harmonic transition-state theory on rev-vdW-DF2 run on the reaction SiH4* → SiH3* + H* on Si-terminated IrSi(011) (axes b < a < c) precovered with 5.7 F per nm², 1.57 nm² cell (remark: this method missed its lab check on clean surfaces' barriers; the surface itself rearranges; an adsorbed state may be short-lived; the layer rearranges into a lower form than its reference; the layer has a lower arrangement that the search missed; the saddle has no imaginary mode on a rigid slab; may be too fast, as any rise to the separated fragments isn't counted) finished: log10 of the backward rate constant in s⁻¹ (300 °C, per site at unit coverages) = 4.0